Computed values

* deposition of solid Ni from gaseous Ni(CH2CHCH2)2 and O2 by Ni(CH2CHCH2)2 + 6 O2 → Ni + 6 CO2 + 5 H2, with all other species gaseous: CCSD(T) with measured sublimation enthalpies reaction enthalpy at 298 K -26.04 eV